DFT results

HSEsol predicts that Al31As16Bi2Sb15 [P1] has a calculated band gap with spin-orbit coupling of 0.62 eV, a density of 4.31 g/cm³ and an energy above competing phases of 50 meV/atom. r2SCAN+rVV10 gives Li2VF6 [Pnma] a calculated band gap of 0.9 eV. r2SCAN gives the Ho-Pt compound Ho5Pt4 [Pnma] a volume of 22 Å³/atom. r2SCAN+U+rVV10 gives AsMnO7Re [P-3] a density of 5.62 g/cm³ and an energy above competing phases of 32 meV/atom.